compound & space group & case & theory & remark & result \\
\hline
PtS2 & - & Al at the Pt position (Al_Pt) in a sheet, 25% Al doping & revTPSS & doubtful: the moment doesn't fit the electron count, so bands are partly filled on this k-mesh & total spin moment ms of the cell 0.844 μB; maximum local spin moment 0.074 μB \\
Ba4Pb3S8Sn & P1 & - & PET-OMat-S (machine-learned potential) & - & speed of sound (shear waves, polycrystal) 1.692 km/s; Debye temperature derived from elastic moduli 177.1 K \\
K2AgInCl6 & Fm-3m & - & DFT (PBEsol) & - & mean atomic volume 27.0 Å^3/atom \\
SrCu2B2O6 & I4/mcm & - & DFT (PBEsol) & not the ground state & net spin moment 0.00 μB per atom \\
alpha-quartz GeO2 & - & Al at the Ge position (Al_Ge), 16.7% Al doping & optB88-vdW & - & total spin moment ms of the cell 1 μB; maximum local spin moment 0.229 μB \\
O4SiSn & P-42_1m & N at the O position (N_O) (4-fold site), 12.5% N doping & HSE06@PBE & - & calculated widest DOS gap near the Fermi level EF 1.858 eV; calculated E_LUMO − E_HOMO 1.739 eV; total spin moment ms of the cell 1 μB; maximum local spin moment 0.258 μB \\
Al4Cu3Ni & Im-3m & - & DFT (PBEsol) & - & N(E) within ~0.4 eV of EF 0.234 states/eV per atom \\
KNa2N9 & C2/m & - & PET-OMat-S (machine-learned potential) & - & speed of sound (shear waves, polycrystal) 2.212 km/s; Debye temperature derived from elastic moduli 287.3 K \\